Computed values

DFT (r2SCAN) run on NdMnN2 (Pmmn) (remark: 4f moments left out) finished: net magnetic moment = 0.0 μB/atom
DFT (r2SCAN) run on GeTa2O6 (C2/c) finished: net magnetic moment = 0.0 μB/atom